DFT results

TaMoIr2 (Pmmm)
functional: MACE-MPA-0 (machine-learned potential)
remark: without LO-TO splitting
maximum zone-center phonon frequency (no LO-TO splitting): 196 cm⁻¹